At the r²SCAN+rVV10 level, the (01-1) surface of Hg2NbVO6 (P1) shows a surface energy of 0.5 J/m².

According to DFT (r2SCAN), a Cd₇Mg₂₃AgTlO₃₂(0 1 0) slab (Cm, no. 8) has a surface energy of 1.3 J/m².

According to DFT (r2SCAN), the (10-10) surface of LaNiZn (P-62m) (no spin) has a surface energy of 1.1 J/m².

According to DFT (r2SCAN), a Zr₂Hf(0001) slab (P6/mmm, no. 191) has a surface energy of 2.1 J/m².

At the r²SCAN+rVV10 level, a BeSr₂Sb₂(1 0 1) slab (I4̄2d, no. 122) shows a surface energy of 0.8 J/m².

According to DFT (r2SCAN), a ZrAgRbTe₂S(2 1 0) slab (P2₁/m, no. 11) has a surface energy of 0.3 J/m².

At the DFT (r2SCAN) level, a Nb₄Be₄N₇(101̄2) slab (P6₃/m, no. 176) (remark: may be polar) shows a surface energy of 2.3 J/m².

According to DFT (r2SCAN), the (150) surface of YGe3 (Cmcm) has a surface energy of 1.0 J/m².

According to DFT (r2SCAN), a CdPb₂S₂F₂(1 0 2) slab (P4₂/nmc, no. 137) has a surface energy of 0.4 J/m².

According to DFT (r2SCAN), a CrCaTeO₆(101̄3) slab (P3̄1c, no. 163) (remark: may be polar) has a surface energy of 0.9 J/m².

At the r²SCAN+rVV10 level, a Mg₃AgTlTe₅(1 3 0) slab (P1, no. 1) shows a surface energy of 0.4 J/m².

According to DFT (r2SCAN), a Ti₇AcRb₃₂O₃₁F(0 1 1) slab (P1, no. 1) (remark: perhaps lowered by a distortion) has a surface energy of 0.4 J/m².

At the DFT (r2SCAN) level, a ZnCu₂Ir(0 0 1) slab (P4/mmm, no. 123) shows a surface energy of 2.0 J/m².

At the DFT (r2SCAN) level, an Al₄Ag(0001) slab (R3̄m, no. 166) (a different cut) shows a surface energy of 1.0 J/m².

According to r²SCAN+rVV10, the (0001) surface of HoErTaB6 (P6mm) has a surface energy of 3.2 J/m².

According to DFT (r2SCAN), a β-TaBiO₄(0 0 1) slab has a surface energy of 0.7 J/m².

At the DFT (r2SCAN) level, a GaV₃C₂(202̄1) slab (P6₃/mmc, no. 194) shows a surface energy of 2.2 J/m².

At the DFT (r2SCAN) level, the (010) surface of Cu2SiSe3 (Cc) shows a surface energy of 0.5 J/m².

At the r²SCAN+rVV10 level, a MnZnTe₂(112̄0) slab (R3m, no. 160) shows a surface energy of 0.5 J/m².

At the DFT (r2SCAN) level, a Cu₂MgSc₂(1 0 1) slab (P4/mbm, no. 127) shows a surface energy of 1.4 J/m².

At the DFT (r2SCAN) level, an Al₂Ga₃Sc(0001) slab (P3̄m1, no. 164) shows a surface energy of 0.8 J/m².

According to DFT (r2SCAN), a Zr₂SrN₃(101̄1) slab (P6₃mc, no. 186) has a surface energy of 1.5 J/m².

According to r²SCAN+rVV10, a chalcopyrite-type CuPN₂(1 1 2) slab (remark: may be polar) has a surface energy of 1.9 J/m².

At the DFT (r2SCAN) level, the (01-12) surface of Ga3O3N (R-3m) shows a surface energy of 1.5 J/m².

At the DFT (r2SCAN) level, a SnCu₂S₃(0 0 1) slab (Cc, no. 9) shows a surface energy of 0.3 J/m².

According to DFT (r2SCAN), a Ti₃B₄C₂(101̄7) slab (R3̄m, no. 166) has a surface energy of 2.0 J/m².

At the DFT (r2SCAN) level, a CdMgO₂(101̄4) slab (R3̄m, no. 166) shows a surface energy of 0.8 J/m².

At the r²SCAN+rVV10 level, a VZr₆Br₁₁(1 0 1̄) slab (P1̄, no. 2) shows a surface energy of 0.2 J/m².

According to r²SCAN+rVV10, a GaCsTe₂(1 0 0) slab (C2/c, no. 15) has a surface energy of 0.3 J/m².

At the DFT (r2SCAN) level, the (110) surface of NaGdPd14S16 (C2) shows a surface energy of 0.8 J/m².

According to DFT (r2SCAN), a Be₈Ge₈BiP₁₅(1 1̄ 4) slab (P1, no. 1) (remark: may be polar) has a surface energy of 1.1 J/m².

According to DFT (r2SCAN), a Ta₃Lu₆C₈(21̄1̄1) slab (P3̄1m, no. 162) has a surface energy of 1.4 J/m².